Computed values

AuPd (R-3m), +1.2% (10-10) biaxial strain by TPSS => D(E) averaged from about 0.2 eV below to about 0.2 eV above EF 0.622 states/eV per atom, Fermi-surface average of vF 5.250 10⁵ m/s
Ni4SiGe3 (Pm), -2% biaxial strain in the (001) plane by DFT-PBE => D(E) averaged from about 0.2 eV below to about 0.2 eV above EF 0.322 states/eV per atom, average in-plane stress (tensile positive) -5.155 GPa